DFT results

bare TiN(100) surface, reaction MoO2Cl* → MoO2* + Cl* (further dissociation; following MoO2Cl2 → MoO2Cl* + Cl*; the grafted Mo is bonded to one N and one Ti of the surface), slab model with a 1.16 nm² lateral cell; r2SCAN+rVV10 (remark: not checked against measurements; other bonds change too); reaction energy ΔE 1.00 eV
the reaction H2* + Cl* → HCl* + H* on Al/Ir-terminated IrAl(110); optB88-vdW//rev-vdW-DF2 (remark: not checked against measurements); reaction energy relative to isolated adsorbed species, without coadsorbate interactions 0.23 eV
clean molybdenum (110) surface, reaction MoO2Cl2 → MoO2Cl* + Cl* at a full inhibitor layer of benzaldehyde (bound by benzaldehyde → C7H5O* + ½ H2; 2.0 per nm²), less one molecule per cell,, 1.54 nm² of surface per supercell; rev-vdW-DF2//r2SCAN+rVV10 (remark: not checked against measurements); reaction energy from the separated reactants to the adsorbed products -4.48 eV
the reaction BC* → B* + C* on Si-terminated IrSi(011) (axes b < a < c); RPBE//rev-vdW-DF2 (remark: not checked against measurements; the surface itself rearranges); reaction energy relative to isolated adsorbed species, without coadsorbate interactions 0.76 eV
the reaction cyclo[C(CHCH)CHCHCHCHCH]* + O* → cyclo[C(CHC)CHCHCHCHCH]* + OH* on Ru(10-15); r2SCAN+rVV10//rev-vdW-DF2 (remark: not checked against measurements); reaction energy relative to isolated adsorbed species, without coadsorbate interactions -0.09 eV
amorphous ZrO2, reaction Zr-O + H2 → Zr-H + H-O of one molecule with one Zr-O bond, lowest found in a search over such bonds; PBE0-D3(BJ) on r2SCAN+rVV10 geometries (remark: the same calculation in r2SCAN+rVV10 missed its lab check on reaction energies; a learned potential made the glass; the search is unsure in glasses with a metal; the attacked bond doesn't fully break; includes a lasting rearrangement of the glass); net reaction energy E_rxn (reference: molecule in vacuum and empty glass matrix, negative values favorable) 0.18 eV
the reaction cyclo[C(CHCH3)CHCHCHCH]* + O* → cyclo[C(CHCH2)CHCHCHCH]* + OH* on Rh(111); r2SCAN+rVV10//rev-vdW-DF2 (remark: not checked against measurements; the slab's lower magnetic state isn't used); reaction energy relative to isolated adsorbed species, without coadsorbate interactions 0.05 eV
a-Al2O3 with a surface OH coverage of 7.2 per nm², reaction O-H* + Zr(NMe2)4 → O-Zr(NMe2)3* + HNMe2 (Zr(NMe2)4 = tetrakis(dimethylamido)zirconium), 1.11 nm² of surface per supercell; optB88-vdW//r2SCAN+rVV10 (remark: not checked against measurements; one patch of a glass that a learned potential made; the slab has a lower form); reaction energy from the separated reactants to the adsorbed products -2.98 eV; reaction energy from the separated reactants to the separated products -2.59 eV; energy of desorption of the volatile product 0.39 eV
a-Si3N4 with 4.3 NH2/nm² and 4.3 NH/nm², reaction N-[C3H7Cl2Si]* + MoCl5 → N-MoCl4* + [C3H7Cl2Si]Cl at a full inhibitor layer of trichloro(propyl)silane (bound by Si(nPr)Cl3 + H* → SiC3H7Cl2* + HCl; 2.6 per nm²), less one molecule per cell,, 1.16 nm² of surface per supercell; HSE06-D3(BJ)//r2SCAN+rVV10 (remark: not checked against measurements; its edge-sharing tetrahedra may be unusually reactive; one patch of a glass that a learned potential made; the separated products may be too high; the slab has a lower form); reaction energy from the separated reactants to the separated products -1.99 eV
Si(100)-2×1:H, with a single H on every dimer atom, reaction Si(nPr)(OMe)3 → Si(nPr)(OMe)2* + OMe* (opening one of the surface's Si-Si bonds; Si(nPr)(OMe)3 = trimethoxy(propyl)silane), 1.18 nm² of surface per supercell; HSE06-D3(BJ)//r2SCAN+rVV10 (remark: not checked against measurements); reaction energy from the separated reactants to the adsorbed products -0.10 eV
AlBrCl(ads) → AlCl(ads) + Br(ads) on Al-terminated Al3Ta(110); rev-vdW-DF2 (remark: this method puts whole depositions too far uphill); reaction energy relative to isolated adsorbed species, without coadsorbate interactions 0.47 eV
a-SiO2 with a surface OH coverage of 4.1 per nm², reaction O-H* + Hf(MeCp)2Me2 → O-Hf(MeCp)2Me* + CH4 (Hf(MeCp)2Me2 = dimethylbis(methylcyclopentadienyl)hafnium) at a full inhibitor layer of acetic acid (bound by AcOH + OH* → C2H3O2* + H2O; 3.4 per nm²), 1.45 nm² of surface per supercell; ωB97M-V//r2SCAN+rVV10 (remark: not checked against measurements; a spectator ligand has slipped on or left its metal; one patch of a glass that a learned potential made; the slab has a lower form); reaction energy from the separated reactants to the adsorbed products 0.04 eV
the reaction Al(CH3)2Cl* + TiCl4* → Al(CH3)2Cl2* + TiCl3* on Al-terminated Al3Ti(110); rev-vdW-DF2 (remark: this method puts whole depositions too far uphill; an adsorbate has partly split); reaction energy relative to isolated adsorbed species, without coadsorbate interactions 0.28 eV
c-[CCCHCHCHCH]* + O* → c-[CCCCHCHCH]* + OH* on Ir(211); RPBE//rev-vdW-DF2 (remark: not checked against measurements); reaction energy relative to isolated adsorbed species, without coadsorbate interactions 0.09 eV
CH2CHCH2(ad) → CH2CHCH(ad) + H(ad) on Co/Si-terminated CoSi(100) precovered with 13.7 × 10¹⁴ Si atoms/cm², slab area 1.17 × 10⁻¹⁴ cm² per cell; optB88-vdW//rev-vdW-DF2 (remark: not checked against measurements; the surface itself rearranges; the layer rearranges into a higher form than its reference, and a lower one may exist); reaction energy relative to isolated adsorbed species, without coadsorbate interactions 0.03 eV
amorphous Na2Si2O5, reaction Na-O + H2O → Na-OH + H-O of one molecule with one Na-O bond, at one 2.33 Å bond picked as typical, with the attacked Na bonded to 5 O, and the leaving O to 1 Si and 3 Na at angles of 94°, 101° and 113° to the bond; r2SCAN on r2SCAN+rVV10 geometries (remark: the same calculation in r2SCAN+rVV10 missed its lab check on reaction energies; a learned potential made the glass; other bonds change too; the search is unsure in glasses with a metal; the attacked bond doesn't fully break); net reaction energy E_rxn (reference: molecule in vacuum and empty glass matrix, negative values favorable) 0.57 eV
CHOH(a) → CH(a) + OH(a), CoAl(110), Al/Co termination; rev-vdW-DF2 (remark: not checked against measurements); reaction energy relative to isolated adsorbed species, without coadsorbate interactions -1.22 eV
otherwise H-covered 4H-SiC(000-1), reaction C2H5* → H* + C2H4(g) (β-hydride elimination; the group's β H atom goes to the C atom that bore the alkyl) at two neighbouring top atoms (C-C2H5 and C-H), 0.98 nm² cell; rev-vdW-DF2//r2SCAN+rVV10 (remark: not checked against measurements); E_rxn to fully separated products 0.86 eV; pre-desorption reaction energy (to adsorbed products) 0.70 eV; energy required to desorb the gaseous product 0.16 eV
clean tungsten (110) surface, reaction HfI4 → HfI4* (between the inhibitors) at a full inhibitor layer of bis(dimethylamino)dimethylsilane (bound by SiMe2(NMe2)2 → SiC4H12N* + C2H6N*; 1.3 per nm²), 1.48 nm² of surface per supercell; optB88-vdW//r2SCAN+rVV10 (remark: not checked against measurements; the inhibitors move aside, over an unknown barrier); reaction energy from the separated reactants to the adsorbed products -1.06 eV
Ta2O5 glass, reaction Ta-O + H2 → Ta-H + H-O of one molecule with one Ta-O bond, avg. over 3 typical bond sites; r2SCAN+rVV10 (remark: this method missed its lab check on reaction energies; a learned potential made the glass; the search is unsure in glasses with a metal; reducing the cations instead may be far more favourable; at some sites the attacked bond doesn't fully break); net reaction energy E_rxn (reference: molecule in vacuum and empty glass matrix, negative values favorable) 1.31 eV
AlN(10-10), with one NH2 on each top Al and one H on each top N, reaction N-AlMeCl* + NH2 → N-AlCl(CH2)* + NH3 (hydrogen abstraction by a radical; following N-H* + AlMe2Cl → N-AlMeCl* + CH4; the grafted Al is bonded to one N and one NH2 of the surface), 0.93 nm² cell; HSE06-D3(BJ)//r2SCAN+rVV10 (remark: not checked against measurements); reaction energy from separated reactants to separated products -0.47 eV; pre-desorption reaction energy E_rxn (vs. separated reactants) -0.74 eV; ΔE_des (gaseous product) 0.27 eV
wurtzite CoO(0001) with 5.7 bridging OH per nm² (a model of cobalt's native oxide), reaction [C6H6N]* + HfCl4 → Cl* + [C6H6N]HfCl3* at a full inhibitor layer of aniline (bound by aniline + OH* → C6H6N* + H2O; 3.6 per nm²), less one molecule per cell,, 1.40 nm² cell; rev-vdW-DF2//r2SCAN+rVV10 (remark: not checked against measurements; this method nearly closes the oxide's gap); reaction energy from the separated reactants to the adsorbed products -1.71 eV; reaction energy from the separated reactants to the separated products -0.09 eV
reaction AlH2(N(CH3)3)* → AlH2* + N(CH3)3* on Al-terminated θ-CuAl2(001); RPBE//rev-vdW-DF2 (remark: this method puts whole depositions too far uphill); reaction energy relative to isolated adsorbed species, without coadsorbate interactions 0.23 eV
reaction TiCpCl* → TiCl* + (Cp)* on Al-terminated γ-TiAl(110); optB88-vdW//rev-vdW-DF2 (remark: this method puts whole depositions too far uphill); reaction energy relative to isolated adsorbed species, without coadsorbate interactions 1.40 eV
the reaction SiH2F2* → SiHF2* + H* on Mo/Si-terminated tetragonal MoSi2(110); RPBE//rev-vdW-DF2 (remark: not checked against measurements); reaction energy relative to isolated adsorbed species, without coadsorbate interactions 0.00 eV
CH2CC(ads) → CHCC(ads) + H(ads) on Si-terminated NiSi2(111); rev-vdW-DF2 (remark: not checked against measurements); reaction energy relative to isolated adsorbed species, without coadsorbate interactions 0.48 eV
organosilicate glass (SiCOH) with CH3/Si = 2/3 (Si27C18O45H54 model), reaction Si-CH3 + CH3OH → Si-OCH3 + CH4 of one molecule with one Si-CH3 bond, at one 1.83 Å Si–C linkage selected for a low-energy saddle point, target Si bonded to 3 O and 1 C, leaving C to 3 H and 1 Si, with Si–C–X angles of 111°, 111° and 111°; r2SCAN+rVV10 (remark: this method missed its lab check on reaction energies; the glass is a bond-switching model); E(reacted glass) + E(gas-phase by-product) − E(pristine glass) − E(gas-phase reactant) -1.24 eV
bond cleavage in Si3H8* to yield SiH3SiH2* and SiH3* on the Si-terminated TiSi(210) slab (bulk cell with b < c < a); optB88-vdW//rev-vdW-DF2 (remark: not checked against measurements; an adsorbate has partly split); reaction energy relative to isolated adsorbed species, without coadsorbate interactions -0.47 eV
elementary step Co(PF3)4* + * → Co(PF3)3* + PF3* on Si-terminated CoSi2(111); optB88-vdW//rev-vdW-DF2 (remark: this method puts whole depositions too far uphill; the surface itself rearranges); reaction energy relative to isolated adsorbed species, without coadsorbate interactions -1.66 eV
MoCl3(ads) → MoCl2(ads) + Cl(ads) on Si-terminated Mo5Si3(110); optB88-vdW//rev-vdW-DF2 (remark: this method puts whole depositions too far uphill); reaction energy relative to isolated adsorbed species, without coadsorbate interactions -0.21 eV
a-SiCN:H (39 at.% H, Si36N22C28H54), reaction Si-CH3 + H2S → Si-SH + CH4 of one molecule with one Si-CH3 bond, avg. over 3 typical bond sites; rev-vdW-DF2 on r2SCAN+rVV10 geometries (remark: the same calculation in r2SCAN+rVV10 missed its lab check on reaction energies; the glass is a bond-switching model); E(reacted glass) + E(gas-phase by-product) − E(pristine glass) − E(gas-phase reactant) -0.82 eV
the reaction SiH2CH3* → SiHCH3* + H* on Si-terminated MnP-type RhSi(011) (axes b < a < c); optB88-vdW//rev-vdW-DF2 (remark: not checked against measurements); reaction energy relative to isolated adsorbed species, without coadsorbate interactions -0.15 eV